Calculated properties

At the transition-state theory on rev-vdW-DF2//r2SCAN+rVV10 level, the reaction Ru(tmm)(CO)3 → Ru(tmm)(CO)2* + CO (Ru(tmm)(CO)3 = tricarbonyl(trimethylenemethane)ruthenium) at a full inhibitor layer of butyltrihydroxysilane (bound by Si(nBu)(OH)3 + NH2* → SiC4H11O3* + NH3; 3.4 per nm²) on amorphous Si3N4 with surface densities of 4.3 NH2 and 4.3 NH per nm² (in-plane cell area 1.16 nm², pressure of the gas 10 Pa) (remark: not checked against measurements; from a constrained structure, not a true saddle; its edge-sharing tetrahedra may be unusually reactive; one patch of a glass that a learned potential made; the slab has a lower form; with estimated vibrations) shows a decadic logarithm of the rate coefficient in s⁻¹ for reaction out of the adsorbed state at 250 °C of -31.4. According to transition-state theory on optB88-vdW//r2SCAN+rVV10, the reaction [C4H7O2]* + Ru(EtCp)2 → EtCp* + [C4H7O2]Ru(EtCp) (Ru(EtCp)2 = bis(ethylcyclopentadienyl)ruthenium) at a full inhibitor layer of butanoic acid (bound by nPrCOOH + OH* → C4H7O2* + H2O; 3.4 per nm²) on a-SiO2 with a surface OH coverage of 4.1 per nm² (in-plane cell area 1.45 nm², pressure of the gas 10 Pa) (remark: not checked against measurements; a higher saddle may lie on the way; from a constrained structure, not a true saddle; one patch of a glass that a learned potential made; the slab has a lower form; with estimated vibrations) has a decadic logarithm of the rate coefficient in s⁻¹ for reaction out of the adsorbed state at 250 °C of -26.7. According to transition-state theory on HSE06-D3(BJ)//r2SCAN+rVV10, the reaction O-[C3H9Si]* + MoO2Cl2 → O-MoOCl2(O[C3H9Si])* at a full inhibitor layer of (dimethylamino)trimethylsilane (bound by SiMe3(NMe2) + H* → SiC3H9* + C2H7N; 2.7 per nm²), less one molecule per cell, on a-Al2O3 with a surface OH coverage of 7.2 per nm² (in-plane cell area 1.11 nm², pressure of the gas 10 Pa) (remark: not checked against measurements; from a constrained structure, not a true saddle; one patch of a glass that a learned potential made; the slab has a lower form; with estimated vibrations) has a decadic logarithm of the rate coefficient in s⁻¹ for reaction out of the adsorbed state at 400 °C of -0.1. At the transition-state theory on optB88-vdW//r2SCAN+rVV10 level, the reaction MeSH → CH3S* + H* (by C-H scission; MeSH = methanethiol) on clean Ru(0001) (in-plane cell area 1.01 nm², pressure of the gas 10 Pa) (remark: r2SCAN+rVV10 missed its lab check on sticking probabilities; with estimated vibrations) shows a decadic logarithm of the rate coefficient in s⁻¹ for reaction out of the adsorbed state at 250 °C of 6.5. According to transition-state theory on HSE06-D3(BJ)//r2SCAN+rVV10, the reaction HfCp2Cl2 → Hf(C5H5)2Cl* + Cl* (HfCp2Cl2 = dichlorobis(cyclopentadienyl)hafnium) on a-HfO2 with a surface OH coverage of 6.7 per nm² (in-plane cell area 1.19 nm², pressure of the gas 10 Pa) (remark: r2SCAN+rVV10 missed its lab check on sticking probabilities; a lower path may exist; one patch of a glass that a learned potential made) has a decadic logarithm of the rate coefficient in s⁻¹ for reaction out of the adsorbed state at 250 °C of 4.7. According to transition-state theory on optB88-vdW//r2SCAN+rVV10, the reaction MoCl5 → MoCl4* + Cl* at a full inhibitor layer of dichlorodimethylsilane (bound by SiMe2Cl2 → SiC2H6* + 2 Cl*; 2.0 per nm²), less one molecule per cell, on clean W(110) (in-plane cell area 1.48 nm², pressure of the gas 10 Pa) (remark: not checked against measurements; from a constrained structure, not a true saddle; the inhibitors move aside, over an unknown barrier; with estimated vibrations) has a decadic logarithm of the rate coefficient in s⁻¹ for reaction out of the adsorbed state at 400 °C of 10.0.